DFT results

- diffusion of the pair of substitutional Si and a vacancy on Al sites along the Σ5 (310)[001] symmetric tilt grain boundary in CsCl-type IrAl: PBEsol (remark: not checked against measurements) point-defect segregation energy from bulk IrAl (negative if exothermic) -0.30 eV